formula & symmetry & system & functional & remark & surface energy γ [J m-2] \\
\hline
Ag$_{2}$UW$_{2}$O$_{10}$ & Pnma, orthorhombic & (001) face, alternative termination & r2SCAN meta-GGA & - & 0.50 \\
Al$_{2}$F$_{7}$ & R3m, rhombohedral & (01$\bar{1}$2) face & r2SCAN meta-GGA & - & 0.80 \\
Zr$_{4}$Ge$_{4}$Sb$_{3}$As & P4mm, tetragonal & (001) face & r2SCAN meta-GGA & - & 0.77 \\
TlHfO(AsO4) & Pna21 & (210) surface & r2SCAN meta-GGA & - & 0.97 \\
Sr$_{2}$TiGeO$_{6}$ & P4/mmm, tetragonal & (100) face & r2SCAN meta-GGA & - & 1.24 \\
Be2GeSiBN5 & C2 & (11-1) surface & r2SCAN meta-GGA & may be polar & 2.78 \\
LiPtIn$_{2}$ & Fm$\bar{3}$m, cubic & (110) face & r²SCAN+rVV10 & - & 0.95 \\
LiGaSn & P6$_{3}$mc, hexagonal & (0001) face & r2SCAN meta-GGA & - & 0.63 \\